Calculated properties

When the reaction O-H* + RuO4 → O-RuO3(OH)* at a full inhibitor layer of 1,2,4-triazole (bound by triazole + OH* → C2H2N3* + H2O; 3.4 per nm²) on amorphous SiO2 film surface with an areal OH density of 4.1/nm² (lateral cell area 1.45 nm², under 10 Pa of gas) is calculated with transition-state theory on r2SCAN+rVV10 (remark: not checked against measurements; an unconfirmed saddle; one patch of a glass that a learned potential made; the product can fall back, so it assumes a further step that takes 1 s; the slab has a lower form; with estimated vibrations), the log10 of the site-normalized net reaction rate in s⁻¹ at 150 °C, with competing channels neglected is -27.6, the log10 of the site-normalized net reaction rate in s⁻¹ at 250 °C, with competing channels neglected is -24.6 and the log10 of the site-normalized net reaction rate in s⁻¹ at 350 °C, with competing channels neglected is -22.6.

We ran transition-state theory on optB88-vdW//r2SCAN+rVV10 on the reaction [C4H7O]* + Hf(OtBu)4 → OtBu* + [C4H7O]Hf(OtBu)3* (Hf(OtBu)4 = tetrakis(tert-butoxo)hafnium) at a full inhibitor layer of butanal (bound by butanal → C4H7O* + ½ H2; 4.0 per nm²) on bare (110) face of tungsten (lateral cell area 1.48 nm², under 10 Pa of gas) (remark: not checked against measurements; from a constrained structure, not a true saddle; the final products' energy is unknown; with estimated vibrations) and found that its log10 of the site-normalized net reaction rate in s⁻¹ at 150 °C, with competing channels neglected is -51.4, its log10 of the site-normalized net reaction rate in s⁻¹ at 250 °C, with competing channels neglected is -43.0 and its log10 of the site-normalized net reaction rate in s⁻¹ at 350 °C, with competing channels neglected is -37.2.